r2SCAN+rVV10 predicts that CaAg2PbCl8 (P2/m) has a heat of formation of -1.29 eV atom⁻¹. r2SCAN+rVV10 gives Pb2ThF8 (C2/m) a heat of formation of -3.46 eV atom⁻¹. r2SCAN+rVV10 gives C11H17FN8O3 (P-1, no. 2) a heat of formation of -0.35 eV atom⁻¹. DFT (r2SCAN) predicts that Ag2C2La5 (Pbam, no. 55) has a heat of formation of -0.26 eV atom⁻¹. DFT (r2SCAN) predicts that Cr4TaTi (F-43m, no. 216) has a heat of formation of 0.05 eV atom⁻¹. DFT (r2SCAN) gives CrP2 (Cmc21, no. 36) a heat of formation of -0.33 eV atom⁻¹. DFT (r2SCAN) gives GaIr2Mg (P4/mmm, no. 123) a heat of formation of -0.50 eV atom⁻¹. DFT (r2SCAN) gives Ca3Au9Si2 (Pnnm) a heat of formation of -0.59 eV atom⁻¹. DFT (r2SCAN) predicts that Fe4HfMg (F-43m, no. 216) has a heat of formation of -0.04 eV atom⁻¹. r2SCAN+rVV10 gives C13H16Cl3NO7 (P-1, no. 2) a heat of formation of -0.45 eV atom⁻¹. DFT (r2SCAN) gives O6PtSr2Zn (R-3, no. 148) a heat of formation of -1.80 eV atom⁻¹. r2SCAN+rVV10 predicts that Fr5O6Pu (C2/m, no. 12) has a heat of formation of -2.04 eV atom⁻¹. DFT (r2SCAN) gives CoLa3Ru (P21/m, no. 11) a heat of formation of -0.14 eV atom⁻¹. DFT (r2SCAN) predicts that BaF5Sc (C2/c, no. 15) has a heat of formation of -4.24 eV atom⁻¹. DFT (r2SCAN) predicts that MnNb14W (P4/mmm, no. 123) has a heat of formation of 0.01 eV atom⁻¹. r2SCAN+rVV10 predicts that Pa2PbSe6 (P-31m, no. 162) has a heat of formation of -1.27 eV atom⁻¹.